Relaxed structures from a DFT study of these cases, among others:
- tricarbonyl(trimethylenemethane)ruthenium adsorbed on a full inhibitor layer of pyridine (bound by pyridine → C5H4N* + ½ H2; 4.2 per nm²) on bare Pt(111)
- the reaction Ru(tmm)(CO)3 → C7H5O3Ru* + H* (by C-H scission; Ru(tmm)(CO)3 = tricarbonyl(trimethylenemethane)ruthenium) at a full inhibitor layer of pyridine (bound by pyridine → C5H4N* + ½ H2; 4.2 per nm²) on bare Pt(111)
- the reaction Ru(tmm)(CO)3 → Ru(tmm)(CO)2* + CO* (Ru(tmm)(CO)3 = tricarbonyl(trimethylenemethane)ruthenium) at a full inhibitor layer of pyridine (bound by pyridine → C5H4N* + ½ H2; 4.2 per nm²) on bare Pt(111)
- the reaction [C5H4N]* + Ru(tmm)(CO)3 → [C5H4N]Ru(tmm)(CO)2* + CO (Ru(tmm)(CO)3 = tricarbonyl(trimethylenemethane)ruthenium) at a full inhibitor layer of pyridine (bound by pyridine → C5H4N* + ½ H2; 4.2 per nm²) on bare Pt(111)
- tricarbonyl(trimethylenemethane)ruthenium adsorbed on a full inhibitor layer of pyridine (bound by pyridine → C5H4N* + ½ H2; 4.2 per nm²), less one molecule per cell, on bare Pt(111)
- the reaction Ru(tmm)(CO)3 → Ru(tmm)(CO)2* + CO* (Ru(tmm)(CO)3 = tricarbonyl(trimethylenemethane)ruthenium) at a full inhibitor layer of pyridine (bound by pyridine → C5H4N* + ½ H2; 4.2 per nm²), less one molecule per cell, on bare Pt(111)
- the reaction Ru(tmm)(CO)3 → C7H5O3Ru* + H* (by C-H scission; Ru(tmm)(CO)3 = tricarbonyl(trimethylenemethane)ruthenium) at a full inhibitor layer of pyridine (bound by pyridine → C5H4N* + ½ H2; 4.2 per nm²), less one molecule per cell, on bare Pt(111)
- the reaction Ru(tmm)(CO)3 → Ru(tmm)(CO)3* (between the inhibitors; Ru(tmm)(CO)3 = tricarbonyl(trimethylenemethane)ruthenium) at a full inhibitor layer of pyridine (bound by pyridine → C5H4N* + ½ H2; 4.2 per nm²), less one molecule per cell, on bare Pt(111)

They can include metastable forms and reference structures, such as a clean host or a free molecule. Learned potentials proposed many of the starting structures, and made any amorphous part.

A slab (C42H34N7O3Pt100Ru), relaxed in r2SCAN+rVV10 with the first 50 atoms held:
187
Lattice="13.878 0 0 -6.939 12.0187 0 0 0 30" pbc="T T F"
Pt 0 1.602 6
Pt 2.776 1.602 6
Pt 5.551 1.602 6
Pt 8.327 1.602 6
Pt 11.102 1.602 6
Pt -1.388 4.006 6
Pt 1.388 4.006 6
Pt 4.163 4.006 6
Pt 6.939 4.006 6
Pt 9.715 4.006 6
Pt -2.776 6.41 6
Pt 0 6.41 6
Pt 2.776 6.41 6
Pt 5.551 6.41 6
Pt 8.327 6.41 6
Pt -4.163 8.814 6
Pt -1.388 8.814 6
Pt 1.388 8.814 6
Pt 4.163 8.814 6
Pt 6.939 8.814 6
Pt -5.551 11.217 6
Pt -2.776 11.217 6
Pt 0 11.217 6
Pt 2.776 11.217 6
Pt 5.551 11.217 6
Pt 1.388 0.801 8.266
Pt 4.163 0.801 8.266
Pt 6.939 0.801 8.266
Pt 9.715 0.801 8.266
Pt 12.49 0.801 8.266
Pt 0 3.205 8.266
Pt 2.776 3.205 8.266
Pt 5.551 3.205 8.266
Pt 8.327 3.205 8.266
Pt 11.102 3.205 8.266
Pt -1.388 5.609 8.266
Pt 1.388 5.609 8.266
Pt 4.163 5.609 8.266
Pt 6.939 5.609 8.266
Pt 9.715 5.609 8.266
Pt -2.776 8.012 8.266
Pt 0 8.012 8.266
Pt 2.776 8.012 8.266
Pt 5.551 8.012 8.266
Pt 8.327 8.012 8.266
Pt -4.163 10.416 8.266
Pt -1.388 10.416 8.266
Pt 1.388 10.416 8.266
Pt 4.163 10.416 8.266
Pt 6.939 10.416 8.266
Pt 8.337 0.015 10.489
Pt 11.112 0.002 10.531
Pt 1.402 2.388 10.489
Pt 4.204 2.404 10.522
Pt 0.015 4.82 10.506
Pt 2.821 4.799 10.504
Pt 11.096 4.812 10.517
Pt 1.4 7.185 10.504
Pt 6.952 7.175 10.492
Pt -5.514 9.615 10.493
Pt -2.772 9.61 10.49
Pt 0.02 9.585 10.495
Pt 5.537 9.606 10.487
Pt -1.388 11.998 10.519
Pt 6.919 12 10.53
Pt 2.813 0.046 10.583
Pt 6.995 2.406 10.621
Pt 9.719 2.443 10.582
Pt 12.462 2.383 10.557
Pt 5.557 4.773 10.581
Pt 8.337 4.807 10.554
Pt -4.167 7.224 10.636
Pt -1.401 7.155 10.56
Pt 4.213 7.219 10.565
Pt 2.763 9.555 10.566
Pt 1.391 4.006 12.728
Pt -1.374 8.769 12.705
Pt 6.984 8.824 12.681
Pt 2.774 11.166 12.725
Pt 5.57 1.496 12.803
Pt 0.072 1.608 12.802
Pt -1.291 3.987 12.765
Pt 2.849 6.378 12.753
Pt -5.552 11.21 12.757
Pt 0.017 11.165 12.766
Pt 2.807 1.508 12.883
Pt 11.202 1.631 12.882
Pt 6.945 3.809 12.885
Pt 4.16 3.97 12.907
Pt 9.747 3.999 12.89
Pt -2.738 6.369 12.933
Pt 0.071 6.385 12.927
Pt 5.561 6.437 12.896
Pt 8.268 6.436 12.886
Pt -4.142 8.772 12.917
Pt 1.409 8.806 12.871
Pt -2.723 11.157 12.905
Pt 5.616 11.209 12.852
Pt 8.358 1.496 12.953
Pt 4.18 8.814 12.953
C 6.982 6.029 14.475
C 9.153 1.093 14.702
C 3.491 3.524 14.701
N 6.896 4.672 14.708
C -3.053 10.601 14.746
N 10.485 1.363 14.773
N 2.922 2.295 14.776
N 10.106 4.638 14.835
C -3.064 5.79 14.77
C 0.54 6.951 14.75
N 0.99 8.228 14.788
C 4.626 9.408 14.767
N -3.835 9.498 14.822
N 5.419 10.509 14.775
H 6.942 7.943 15.456
C 6.897 6.873 15.615
H 6.731 11.756 15.747
H 7.453 0.384 15.791
H 1.906 0.849 15.827
C 3.476 4.342 15.84
H 3.909 5.332 15.773
H 1.514 9.921 15.834
H 4.952 0.069 15.851
C 8.499 0.66 15.866
C 11.161 1.335 15.924
H 12.203 1.625 15.863
C 2.339 1.84 15.891
H 6.582 3.068 15.949
C 6.68 4.148 15.912
H 0.112 5.211 15.923
H -2.106 7.34 15.89
H 8.993 8.129 15.945
C 1.182 8.894 15.931
C 6.052 10.922 15.88
C -2.623 11.214 15.926
H 9.149 3.207 15.966
C 9.748 4.105 16.007
C 0.412 6.251 15.954
C -2.674 6.423 15.952
H 3.698 7.911 15.984
C 4.34 8.781 15.984
C -4.263 9.012 15.991
C 6.726 6.335 16.873
C 2.296 2.616 17.036
C 2.871 3.888 16.999
C 6.605 4.952 17.037
C 9.204 0.575 17.057
C 10.546 0.947 17.102
C 0.986 8.264 17.148
C 5.831 10.305 17.098
C -3.046 10.71 17.146
C 10.113 4.692 17.205
C -3.022 5.867 17.172
C 0.632 6.916 17.151
C 4.928 9.246 17.151
C -3.893 9.606 17.185
H 6.668 6.994 17.733
H 4.861 1.898 17.83
H 6.439 0.956 17.947
H 1.808 2.234 17.924
H 2.83 4.535 17.87
H 8.709 0.219 17.956
H 11.116 0.916 18.02
H 6.451 4.504 18.009
H 6.35 10.66 17.98
H 9.801 4.234 18.135
H -2.719 6.356 18.093
H 0.506 6.388 18.091
H 1.135 8.816 18.068
H 4.714 8.754 18.094
H -4.25 9.192 18.12
H -2.722 11.188 18.062
C 5.709 1.593 18.433
C 6.137 2.44 19.501
H 4.229 3.459 19.61
H 7.926 1.281 19.907
O 2.187 0.372 19.969
C 3.298 0.56 20.174
C 5.084 3.126 20.185
O -0.782 10.055 20.198
C 7.157 1.903 20.346
C -1.177 11.122 20.329
Ru 5.148 0.907 20.501
H 5.325 3.703 21.069
H 7.439 2.451 21.236
C 5 0.896 22.408
O 4.916 0.904 23.549

A slab (C42H34N7O3Pt100Ru), relaxed in r2SCAN+rVV10 with the first 50 atoms held:
187
Lattice="13.878 0 0 -6.939 12.0187 0 0 0 30" pbc="T T F"
Pt 0 1.602 6
Pt 2.776 1.602 6
Pt 5.551 1.602 6
Pt 8.327 1.602 6
Pt 11.102 1.602 6
Pt -1.388 4.006 6
Pt 1.388 4.006 6
Pt 4.163 4.006 6
Pt 6.939 4.006 6
Pt 9.715 4.006 6
Pt -2.776 6.41 6
Pt 0 6.41 6
Pt 2.776 6.41 6
Pt 5.551 6.41 6
Pt 8.327 6.41 6
Pt -4.163 8.814 6
Pt -1.388 8.814 6
Pt 1.388 8.814 6
Pt 4.163 8.814 6
Pt 6.939 8.814 6
Pt -5.551 11.217 6
Pt -2.776 11.217 6
Pt 0 11.217 6
Pt 2.776 11.217 6
Pt 5.551 11.217 6
Pt 1.388 0.801 8.266
Pt 4.163 0.801 8.266
Pt 6.939 0.801 8.266
Pt 9.715 0.801 8.266
Pt 12.49 0.801 8.266
Pt 0 3.205 8.266
Pt 2.776 3.205 8.266
Pt 5.551 3.205 8.266
Pt 8.327 3.205 8.266
Pt 11.102 3.205 8.266
Pt -1.388 5.609 8.266
Pt 1.388 5.609 8.266
Pt 4.163 5.609 8.266
Pt 6.939 5.609 8.266
Pt 9.715 5.609 8.266
Pt -2.776 8.012 8.266
Pt 0 8.012 8.266
Pt 2.776 8.012 8.266
Pt 5.551 8.012 8.266
Pt 8.327 8.012 8.266
Pt -4.163 10.416 8.266
Pt -1.388 10.416 8.266
Pt 1.388 10.416 8.266
Pt 4.163 10.416 8.266
Pt 6.939 10.416 8.266
Pt 8.338 0.016 10.488
Pt 11.112 0.002 10.531
Pt 1.403 2.387 10.488
Pt 4.206 2.404 10.521
Pt 0.017 4.817 10.504
Pt 2.824 4.798 10.504
Pt 11.097 4.811 10.517
Pt 1.402 7.183 10.504
Pt 6.954 7.175 10.491
Pt -5.51 9.615 10.492
Pt -2.77 9.609 10.491
Pt 0.022 9.584 10.495
Pt 5.538 9.606 10.487
Pt -1.385 11.998 10.517
Pt 6.92 11.998 10.531
Pt 2.816 0.044 10.582
Pt 6.998 2.408 10.624
Pt 9.721 2.443 10.583
Pt 12.463 2.381 10.559
Pt 5.559 4.773 10.584
Pt 8.339 4.807 10.553
Pt -4.163 7.225 10.638
Pt -1.399 7.154 10.558
Pt 4.214 7.218 10.562
Pt 2.764 9.554 10.568
Pt 1.396 4.004 12.727
Pt -1.368 8.766 12.705
Pt 6.988 8.825 12.679
Pt 2.778 11.165 12.724
Pt 5.573 1.494 12.802
Pt 0.077 1.606 12.802
Pt -1.286 3.984 12.765
Pt 2.854 6.376 12.753
Pt -5.546 11.207 12.757
Pt 0.021 11.162 12.764
Pt 2.812 1.505 12.878
Pt 11.206 1.628 12.887
Pt 6.948 3.808 12.891
Pt 4.163 3.969 12.912
Pt 9.75 3.994 12.889
Pt -2.733 6.365 12.933
Pt 0.074 6.382 12.919
Pt 5.565 6.438 12.892
Pt 8.274 6.437 12.879
Pt -4.136 8.77 12.925
Pt 1.413 8.803 12.873
Pt 4.185 8.814 12.95
Pt -2.719 11.154 12.903
Pt 5.622 11.209 12.853
Pt 8.361 1.494 12.953
C 7.002 6.039 14.47
C 9.151 1.087 14.702
C 3.499 3.511 14.705
N 6.903 4.685 14.71
C 0.551 6.935 14.743
C -3.027 10.595 14.748
N 10.483 1.36 14.778
N 2.929 2.281 14.771
N 10.11 4.634 14.833
C -3.053 5.782 14.77
N 0.998 8.214 14.787
C 4.634 9.404 14.764
N -3.815 9.497 14.831
N 5.421 10.509 14.775
H 6.98 7.962 15.434
C 6.924 6.893 15.602
H 5.016 0.045 15.838
H 7.45 0.368 15.781
H 1.922 0.822 15.812
H 3.93 5.304 15.798
H 1.534 9.895 15.847
H 6.723 11.762 15.751
C 8.493 0.651 15.863
C 11.153 1.333 15.933
H 12.195 1.624 15.877
C 2.357 1.811 15.886
C 6.68 4.173 15.918
C 3.496 4.313 15.856
H 0.142 5.181 15.9
C 0.441 6.221 15.94
H -2.08 7.321 15.891
C 1.206 8.866 15.935
C 6.049 10.924 15.882
C -2.566 11.196 15.923
H 6.566 3.095 15.962
H 9.143 3.208 15.963
C 9.748 4.102 16.004
C -2.655 6.408 15.952
H 3.717 7.896 15.976
H 9.023 8.132 15.969
C 4.352 8.772 15.98
C -4.224 9.009 16.007
C 6.749 6.366 16.864
C 2.332 2.571 17.042
C 2.911 3.841 17.018
C 6.616 4.985 17.036
C 9.191 0.569 17.059
C 10.532 0.946 17.108
C 0.681 6.872 17.14
C 1.035 8.22 17.148
C 4.931 9.241 17.149
C 5.827 10.306 17.099
C -2.963 10.685 17.148
C 10.117 4.685 17.203
C -3.007 5.853 17.172
C -3.821 9.589 17.197
H 6.698 7.031 17.72
H 6.442 1.244 17.782
H 1.857 2.175 17.931
H 2.895 4.468 17.903
H 8.694 0.21 17.955
H 11.099 0.915 18.029
H 4.645 1.582 17.991
H 6.459 4.548 18.012
H 6.34 10.664 17.983
H 9.801 4.23 18.133
H -2.7 6.338 18.094
H 0.575 6.331 18.076
H 4.716 8.748 18.091
H 1.205 8.76 18.07
H -4.16 9.173 18.137
H -2.604 11.143 18.062
C 5.641 1.599 18.419
H 8.066 2.126 19.394
C 5.948 2.582 19.409
H 3.868 2.884 19.933
C 7.239 2.455 20.012
O 0.669 10.489 19.955
C -0.034 11.363 20.186
C 4.882 2.889 20.312
Ru 5.769 0.84 20.534
O -3.836 11.364 20.593
C -2.827 11.905 20.581
H 7.492 3.101 20.844
H 5.079 3.547 21.149
C 6.044 0.892 22.427
O 6.218 0.96 23.555

A slab (C35H28N7Pt100), relaxed in r2SCAN+rVV10 with the first 50 atoms held:
170
Lattice="13.878 0 0 -6.939 12.0187 0 0 0 25" pbc="T T F"
Pt 0 1.602 6
Pt 2.776 1.602 6
Pt 5.551 1.602 6
Pt 8.327 1.602 6
Pt 11.102 1.602 6
Pt -1.388 4.006 6
Pt 1.388 4.006 6
Pt 4.163 4.006 6
Pt 6.939 4.006 6
Pt 9.715 4.006 6
Pt -2.776 6.41 6
Pt 0 6.41 6
Pt 2.776 6.41 6
Pt 5.551 6.41 6
Pt 8.327 6.41 6
Pt -4.163 8.814 6
Pt -1.388 8.814 6
Pt 1.388 8.814 6
Pt 4.163 8.814 6
Pt 6.939 8.814 6
Pt -5.551 11.217 6
Pt -2.776 11.217 6
Pt 0 11.217 6
Pt 2.776 11.217 6
Pt 5.551 11.217 6
Pt 1.388 0.801 8.266
Pt 4.163 0.801 8.266
Pt 6.939 0.801 8.266
Pt 9.715 0.801 8.266
Pt 12.49 0.801 8.266
Pt 0 3.205 8.266
Pt 2.776 3.205 8.266
Pt 5.551 3.205 8.266
Pt 8.327 3.205 8.266
Pt 11.102 3.205 8.266
Pt -1.388 5.609 8.266
Pt 1.388 5.609 8.266
Pt 4.163 5.609 8.266
Pt 6.939 5.609 8.266
Pt 9.715 5.609 8.266
Pt -2.776 8.012 8.266
Pt 0 8.012 8.266
Pt 2.776 8.012 8.266
Pt 5.551 8.012 8.266
Pt 8.327 8.012 8.266
Pt -4.163 10.416 8.266
Pt -1.388 10.416 8.266
Pt 1.388 10.416 8.266
Pt 4.163 10.416 8.266
Pt 6.939 10.416 8.266
Pt 8.337 0.016 10.489
Pt 11.113 0.003 10.53
Pt 1.4 2.387 10.488
Pt 4.204 2.405 10.52
Pt 0.014 4.818 10.504
Pt 2.821 4.8 10.502
Pt 11.098 4.812 10.515
Pt 1.403 7.184 10.504
Pt 6.955 7.175 10.495
Pt -5.513 9.616 10.495
Pt -2.772 9.611 10.493
Pt 0.022 9.586 10.495
Pt 5.54 9.606 10.488
Pt -1.388 11.996 10.519
Pt 6.919 11.999 10.532
Pt 2.814 0.045 10.583
Pt 6.997 2.407 10.616
Pt 9.721 2.445 10.584
Pt 12.462 2.381 10.56
Pt 5.558 4.775 10.58
Pt 8.341 4.809 10.555
Pt -4.165 7.227 10.638
Pt -1.398 7.157 10.557
Pt 4.217 7.218 10.566
Pt 2.766 9.555 10.564
Pt 1.392 4.006 12.726
Pt -1.369 8.771 12.706
Pt 6.989 8.824 12.685
Pt 2.778 11.166 12.72
Pt 5.572 1.499 12.797
Pt 0.071 1.607 12.805
Pt -1.29 3.984 12.765
Pt 2.854 6.378 12.752
Pt -5.548 11.21 12.761
Pt 0.02 11.167 12.766
Pt 2.807 1.513 12.878
Pt 11.199 1.623 12.89
Pt 6.949 3.811 12.878
Pt 4.161 3.972 12.902
Pt 9.753 4 12.893
Pt -2.733 6.372 12.925
Pt 0.075 6.384 12.921
Pt 5.568 6.435 12.904
Pt 8.273 6.439 12.892
Pt -4.137 8.776 12.926
Pt 1.411 8.808 12.869
Pt 4.186 8.812 12.95
Pt -2.72 11.16 12.913
Pt 5.62 11.208 12.855
Pt 8.361 1.497 12.954
C 6.985 6.021 14.483
C 9.137 1.124 14.715
C 3.511 3.516 14.701
N 6.905 4.662 14.705
C 0.563 6.938 14.742
N 10.475 1.365 14.782
N 2.932 2.293 14.768
N 10.124 4.649 14.837
C -3.043 5.799 14.765
N 1.001 8.221 14.785
C 4.633 9.4 14.764
N -3.824 9.502 14.833
N 5.417 10.508 14.777
C -3.047 10.609 14.758
H 6.952 7.923 15.488
C 6.911 6.851 15.634
H 7.415 0.495 15.821
H 1.938 0.833 15.82
H 3.982 5.297 15.796
H 1.522 9.909 15.842
H 6.714 11.763 15.756
H 4.947 0.086 15.864
C 8.469 0.737 15.888
C 11.148 1.337 15.935
H 12.197 1.6 15.872
C 2.387 1.816 15.893
H 6.607 3.043 15.928
C 6.704 4.123 15.905
C 3.543 4.309 15.856
H 0.183 5.178 15.902
C 0.469 6.222 15.94
C -2.64 6.433 15.941
H -2.069 7.348 15.871
C 1.207 8.875 15.932
C 6.042 10.923 15.885
C -2.622 11.227 15.939
H 9.174 3.224 15.981
C 9.776 4.12 16.013
H 3.724 7.884 15.972
H 9.011 8.13 15.959
C 4.355 8.762 15.979
C -4.249 9.016 16.004
C 6.755 6.299 16.888
C 2.998 3.823 17.032
C 6.641 4.913 17.04
C 9.166 0.665 17.084
C 10.52 0.992 17.119
C 2.411 2.558 17.059
C 0.713 6.874 17.139
C 1.05 8.227 17.144
C 4.934 9.23 17.148
C 5.823 10.301 17.101
C 10.152 4.709 17.207
C -2.98 5.882 17.166
C -3.884 9.614 17.197
C -3.046 10.726 17.16
H 6.705 6.949 17.756
H 3.018 4.436 17.928
H 8.652 0.368 17.993
H 11.088 0.967 18.039
H 1.97 2.154 17.962
H 6.499 4.451 18.009
H 6.334 10.659 17.986
H 9.849 4.254 18.141
H 0.622 6.33 18.074
H -2.667 6.37 18.083
H 4.726 8.731 18.088
H 1.222 8.769 18.066
H -4.239 9.196 18.131
H -2.732 11.207 18.081

A slab (C42H34N7O3Pt100Ru), relaxed in r2SCAN+rVV10 with the first 50 atoms held:
187
Lattice="13.878 0 0 -6.939 12.0187 0 0 0 30" pbc="T T F"
Pt 0 1.602 6
Pt 2.776 1.602 6
Pt 5.551 1.602 6
Pt 8.327 1.602 6
Pt 11.102 1.602 6
Pt -1.388 4.006 6
Pt 1.388 4.006 6
Pt 4.163 4.006 6
Pt 6.939 4.006 6
Pt 9.715 4.006 6
Pt -2.776 6.41 6
Pt 0 6.41 6
Pt 2.776 6.41 6
Pt 5.551 6.41 6
Pt 8.327 6.41 6
Pt -4.163 8.814 6
Pt -1.388 8.814 6
Pt 1.388 8.814 6
Pt 4.163 8.814 6
Pt 6.939 8.814 6
Pt -5.551 11.217 6
Pt -2.776 11.217 6
Pt 0 11.217 6
Pt 2.776 11.217 6
Pt 5.551 11.217 6
Pt 1.388 0.801 8.266
Pt 4.163 0.801 8.266
Pt 6.939 0.801 8.266
Pt 9.715 0.801 8.266
Pt 12.49 0.801 8.266
Pt 0 3.205 8.266
Pt 2.776 3.205 8.266
Pt 5.551 3.205 8.266
Pt 8.327 3.205 8.266
Pt 11.102 3.205 8.266
Pt -1.388 5.609 8.266
Pt 1.388 5.609 8.266
Pt 4.163 5.609 8.266
Pt 6.939 5.609 8.266
Pt 9.715 5.609 8.266
Pt -2.776 8.012 8.266
Pt 0 8.012 8.266
Pt 2.776 8.012 8.266
Pt 5.551 8.012 8.266
Pt 8.327 8.012 8.266
Pt -4.163 10.416 8.266
Pt -1.388 10.416 8.266
Pt 1.388 10.416 8.266
Pt 4.163 10.416 8.266
Pt 6.939 10.416 8.266
Pt 8.335 0.016 10.48
Pt 11.125 0.019 10.525
Pt 1.399 2.388 10.493
Pt 4.199 2.407 10.519
Pt 2.819 4.801 10.492
Pt 8.352 4.805 10.542
Pt 1.383 7.167 10.502
Pt 6.952 7.172 10.489
Pt 2.766 9.549 10.541
Pt -5.519 9.611 10.489
Pt -2.779 9.608 10.489
Pt 0.011 9.58 10.486
Pt 5.536 9.61 10.485
Pt -1.394 11.999 10.514
Pt 6.92 12.004 10.521
Pt 2.812 0.044 10.578
Pt 6.988 2.413 10.6
Pt 9.722 2.444 10.596
Pt 12.462 2.4 10.599
Pt -2.756 4.792 10.573
Pt -0.02 4.809 10.56
Pt 5.554 4.779 10.575
Pt -4.166 7.215 10.629
Pt -1.409 7.151 10.581
Pt 4.212 7.218 10.562
Pt 1.443 4.025 12.698
Pt 2.849 6.387 12.75
Pt -1.393 8.779 12.706
Pt 6.978 8.818 12.682
Pt 0.011 11.167 12.749
Pt 2.779 11.157 12.696
Pt 5.573 1.498 12.802
Pt 0.092 1.553 12.793
Pt 1.418 8.83 12.824
Pt -5.544 11.2 12.755
Pt 2.827 1.504 12.884
Pt 8.337 1.495 12.927
Pt 11.136 1.548 12.923
Pt 6.939 3.817 12.861
Pt -1.283 3.974 12.924
Pt 4.179 3.964 12.913
Pt 9.717 3.994 12.903
Pt 5.556 6.439 12.894
Pt 8.254 6.441 12.884
Pt -4.159 8.79 12.919
Pt 4.18 8.81 12.947
Pt -2.72 11.16 12.908
Pt 5.623 11.19 12.859
Pt -2.78 6.393 12.951
Pt 0.087 6.451 12.991
C 6.967 6.021 14.478
C 9.017 1.135 14.724
C 3.487 3.548 14.709
C -1.06 3.661 14.698
N 6.881 4.663 14.686
N 10.366 1.263 14.821
N 2.9 2.308 14.787
C -3.17 5.841 14.786
C 0.506 7.13 14.799
N 1.007 8.388 14.758
C 4.621 9.389 14.768
N -3.862 9.527 14.828
N 5.438 10.471 14.782
C -3.066 10.618 14.753
N 10.024 4.673 14.851
H 6.914 7.914 15.497
C 6.873 6.841 15.634
H 1.689 0.962 15.742
H 3.812 5.4 15.726
H 1.571 10.147 15.665
H 7.208 0.678 15.772
C 2.132 1.95 15.804
O -0.957 3.477 15.835
C 3.347 4.423 15.784
C 1.201 9.145 15.842
H 6.791 11.669 15.761
H 4.963 0.071 15.857
C 8.278 0.808 15.868
H 6.554 3.033 15.888
C 6.651 4.111 15.875
H -2.236 7.403 15.905
C 6.086 10.856 15.889
C -2.629 11.23 15.931
C 10.998 1.111 15.989
H 12.069 1.243 15.969
H 9.133 3.203 15.988
C 9.7 4.12 16.025
C -2.788 6.476 15.968
H 3.647 7.914 15.978
H 8.923 8.193 15.954
C 4.315 8.766 15.983
C -4.312 9.061 15.998
H -0.04 5.538 16.133
C 0.312 6.555 16.059
C 2.472 4.101 16.826
C 1.84 2.845 16.851
C 6.691 6.277 16.88
C 6.571 4.89 17.015
C 8.927 0.65 17.083
C 10.308 0.807 17.149
C 0.949 8.634 17.103
C 5.848 10.242 17.105
C 10.062 4.71 17.222
C -3.108 5.905 17.189
C 0.528 7.311 17.203
C 4.912 9.211 17.152
C -3.931 9.65 17.19
C -3.056 10.733 17.151
H 0.952 2.675 17.442
H 2.144 4.882 17.497
H 6.626 6.918 17.753
O 5.848 1.531 17.896
H 8.353 0.41 17.971
H 6.419 4.414 17.972
H 1.104 9.257 17.974
H 6.382 10.576 17.986
H 10.854 0.69 18.076
H -2.805 6.394 18.11
H 4.681 8.724 18.094
H -4.307 9.255 18.125
H -2.716 11.194 18.072
C 4.818 1.961 18.19
H 9.782 4.233 18.152
H 0.344 6.871 18.179
Ru 3.211 2.649 18.874
C 2.307 1.012 19.046
H 3.565 5.551 19.013
O 1.73 0.036 19.254
C 3.984 4.704 19.543
H 1.282 4.633 19.652
H 5.054 4.732 19.707
C 1.796 3.83 20.169
C 3.184 3.978 20.467
H 1.185 3.226 20.828
C 3.807 2.775 20.955
H 4.879 2.773 21.113
H 3.238 2.126 21.611
